crystal & case & method & shortest bond length from Ba to the ligand's phosphoryl O [Å] & longest bond length from Ba to the ligand's phosphoryl O [Å] & shortest Ba–O(water) distance [Å] & maximum Ba–O(water) bond length [Å] \\
\hline
[Ba(C$_2$H$_4$O$_7$P$_2$)(H$_2$O)$_6$]²⁻(aq) & distorted capped square antiprismatic, singlet, ligand bound by 3 phosphoryl O, protonated at alcohol O; ligand, in any protonation state: 1-hydroxyethane-1,1-diphosphonate & B3LYP-D4/C-PCM with no outer waters & 2.670 & 2.970 & 2.850 & 2.945 \\